{"compound": "Ge1 Pd1 Pt1", "space_group": "P4/nmm, no. 129", "method": "DFT (r2SCAN)", "atomic volume [Å3/atom]": 15.9}
{"compound": "Al1 Ca2 Nb1 O6", "space_group": "P2_1/c, no. 14", "method": "hybrid DFT (HSE06)", "atomic volume [Å3/atom]": 11.0}
{"compound": "Cd1 Li1 Rb1 Se2", "space_group": "I-4m2, no. 119", "method": "hybrid DFT (HSE06)", "atomic volume [Å3/atom]": 27.5}
{"compound": "Ca1 Cd1 Mg2 Se2 Te2", "space_group": "I4/mmm, no. 139", "method": "r²SCANh", "atomic volume [Å3/atom]": 25.5}
{"compound": "Al4 Ga1 Ir1", "space_group": "I4_1/amd, no. 141", "method": "PET-OMAD-S (machine-learned potential)", "atomic volume [Å3/atom]": 17.5}
{"compound": "Ba6 Hg2 In3 Zn1", "space_group": "Immm, no. 71", "method": "DFT (r2SCAN)", "atomic volume [Å3/atom]": 37.3}
{"compound": "MgCdZn2O4", "space_group": "I-4m2", "method": "hybrid DFT (HSE06)", "atomic volume [Å3/atom]": 10.6}
{"compound": "Ba6PtS5", "space_group": "C2/m", "method": "hybrid DFT (HSE06)", "atomic volume [Å3/atom]": 32.9}